Computed values

compound; case; theory; remark; result
gas-phase reaction ZnMe(NHtBu) → ZnMe + NHtBu; -; a collision-limit estimate on ωB97M(2)//PBE0-D3(BJ); not checked against measurements; "upper bound on log10(k∞/s⁻¹) at 200 °C -19.1; upper bound on log10(k∞/s⁻¹) at 300 °C -12.5; upper bound on log10(k∞/s⁻¹) at 400 °C -7.9"
gas-phase reaction WF6 + Si(OSiH3)3 → WF5 + SiF(OSiH3)3; "second reactant: a molecular model of an E′ centre, which is a threefold Si with an unpaired electron; surface modeled: silica"; PBE0-D3(BJ)//ωB97X-D3(BJ); "not checked against measurements; strong spin-orbit coupling is left out"; enthalpy of reaction at 298 K -173.7 kJ/mol
Ge DB backed by three Ge atoms near the Ge(001)/SiO2 interface; 1.1 Å into the Ge from interface 2, total charge 0, reaction: Ge• + H2 → Ge-H + H; r2SCAN+rVV10; "one path at one site in one model; a doubtful saddle; no saddle lies above both ends; not checked against measurements"; ΔETS vs. DB⁰ + H2(g) 1.39 eV
In impurity in the Σ5 (001) twist GB of fcc Cu; one solute atom per 0.64 nm²; PBEsol; the same calculation in r2SCAN missed its lab check; min E_seg vs. substitutional solute in bulk Cu (E_seg < 0: segregation favored) -0.72 eV
single-layer h-BN (no substrate) with Si_B next to V_N; -; rev-vdW-DF2; not checked against measurements; formation energy when neutral (from diamond-structure Si, α-B and N2 gas) 7.17 eV
Co (0001), bare; "reaction Ru(tmm)(CO)3 → Ru(tmm)(CO)2* + CO* (Ru(tmm)(CO)3 = tricarbonyl(trimethylenemethane)ruthenium) at a full inhibitor layer of aniline (bound by aniline → C6H6N* + ½ H2; 2.0 per nm²), 1.47 nm² cell"; r2SCAN+rVV10; "not checked against measurements; the inhibitors move aside, over an unknown barrier"; reaction energy with the products still adsorbed, referenced to the separated reactants -1.84 eV
CuAu-I ordered InGaAs2; substitutional Pt impurity at the Ga site, net spin 0 μB at charge +1 and 1 μB at charge 0; HSE06; "the spin is unsure; such barriers missed their lab check, and real ones can be far lower"; "Marcus electron-capture barrier, q = +1 0.49 eV; classical activation energy for hole capture at charge 0, from the CC diagram 0.03 eV; Marcus barrier height for hole trapping at the defect with charge 0 0.02 eV"
β-Si3N4(0001) (surface groups per nm²: 6.0 Si-H, 6.0 NH); reaction RuO4 → RuO4(H)* (in which the surface's Si-H bond parts, with what it took from the surface in brackets), 1.50 nm² cell; HSE06-D3(BJ)//r2SCAN+rVV10; "r2SCAN+rVV10 missed its lab check on barriers; an electron probably moves on adsorption; the path was followed in a higher electronic state"; activation energy from the adsorbed state 0.35 eV
gas-phase reaction Al(CH3CH(CH2)CH3)2Cl → Al(CH3CH(CH2)CH3)(CH3CHCH2)Cl + CH3; -; a collision-limit estimate on r2SCAN-D4//PBE0-D3(BJ) with Lindemann falloff; not checked against measurements; log10 of an upper bound on the rate constant in s⁻¹ at 300 °C, in 100 Pa of N2 -6.7
solid C2H10BN (SMILES [BH3-][NH+](C)C); molecular crystal, space group P21/c, 4 formula units per primitive cell; rev-vdW-DF2; -; "dens. 0.838 g/cm³; unit cell dimension along the unique axis 5.755 angstrom; frequency of the lowest optical mode at the Γ point 35 cm^-1"
vacancy-compensated Nd-doped Hf0.5Zr0.5O2 (monoclinic, P21/c) with 18.8% Nd on cation sites and 4.69% vacancies on O sites; stress-free, one quasi-random Hf13Zr13Nd6O61 cell; LDA; "not checked against measurements; a more distorted form of the stress-free monoclinic phase is lower"; "shortest lattice parameter of the pseudocubic cell 5.177 angstrom; bpc (apc ≤ bpc ≤ cpc) 5.191 angstrom; longest pseudocubic axis 5.302 angstrom"
a-SiO2 with an OH site density of 4.1 sites/nm²; reaction Mo(MeCp)(CO)2(NO) → Mo(MeCp)(CO)(NO)* + CO (Mo(MeCp)(CO)2(NO) = dicarbonyl(methylcyclopentadienyl)(nitrosyl)molybdenum), 1.45 nm² cell, gas at 10 Pa; transition-state theory on ωB97M-V//r2SCAN+rVV10; "r2SCAN+rVV10 missed its lab check on sticking probabilities; a lower path may exist; one patch of a glass that a learned potential made; the slab has a lower form; with estimated vibrations"; "log10 of the net rate per site in s⁻¹ at 150 °C, ignoring competing reactions -8.6; log10 of the net rate per site in s⁻¹ at 250 °C, ignoring competing reactions -7.2; log10 of the net rate per site in s⁻¹ at 350 °C, ignoring competing reactions -6.3; log10 of the net rate per site in s⁻¹ at 450 °C, ignoring competing reactions -5.7"
F⁻-assisted hydrolysis of the Si–N bond in the silicon nitride cluster model Si(NHSiH3)2F-NHSiH3 in aqueous solution; 3 further explicit waters, etchant at 1 mol/L, associative path; ωB97M-V/SMD//B3LYP-D4; this method missed its lab check; "Gibbs free energy of the reactant complex relative to the separated reactants at 25 °C 24.1 kJ/mol; ΔG‡(TS1) vs. separated reactants (Si–O formation + H transfer, 25 °C) 61.4 kJ/mol; Gibbs free energy of the first intermediate (adduct) relative to the separated reactants at 25 °C 38.2 kJ/mol; Gibbs free energy of TS2 (2 H transfers) relative to the separated reactants at 25 °C 57.4 kJ/mol; ΔG(separated reactants → adduct Int2) at 25 °C 18.1 kJ/mol; Gibbs free energy of the product complex relative to the separated reactants at 25 °C -10.0 kJ/mol"
La,Y-codoped polar orthorhombic (Pca2_1) ZrO2 with La on 3.12% and Y on 3.12% of the cation sites and compensating vacancies on 1.56% of the O sites; stress-free, one quasi-random Zr30LaYO63 cell; r2SCAN+rVV10; -; "effective coordination of O atoms 3.4; average bond length lav of O 2.149 angstrom"
thermal ALD of Mo on Mo(110) from Mo((CH3)3CN)2Cl2, then HI, then H2; doses: 10 Pa for 2 s then 100 Pa for 10 s then 100 Pa for 10 s, with 5 s purges; a mean-field microkinetic model on optB88-vdW//rev-vdW-DF2 (worse than guessing on published processes); "this model missed its lab check; the model has no sink for the precursor's carbon, so any that stays limits growth; no growth of Mo, with solid MoC favoured; that may be false, as this functional puts deposition too far uphill"; net Mo GPC at 200 °C 0.00 atoms/nm²
underdense amorphous InGaZnO4 of density 4.75 g/cm³; 96 O atoms, defect-free, quenched sample 8; r2SCAN; "not checked against measurements; a learned potential made the glass"; "site-averaged O 1s binding energy shift ΔEB neglecting final-state effects for the 3 atoms with a first coordination shell of 3 In, relative to the overall O average -0.30 eV; mean initial-state ΔEB(O 1s) for the 3 sites with 3 In + 1 Zn coordination (zero at the mean of all O sites) 0.18 eV; mean initial-state ΔEB(O 1s) for the 8 sites with 1 In + 2 Ga coordination (zero at the mean of all O sites) 0.19 eV; mean O 1s core-level binding-energy shift for the 18 sites with 1 In, 1 Ga and 1 Zn nearest neighbors (initial state, relative to the mean of all O sites) -0.06 eV; mean O 1s core-level binding-energy shift for the 7 sites with 1 In, 1 Ga and 2 Zn nearest neighbors (initial state, relative to the mean of all O sites) 0.14 eV; mean initial-state ΔEB(O 1s) for the 3 sites with 1 In + 2 Zn coordination (zero at the mean of all O sites) -0.46 eV"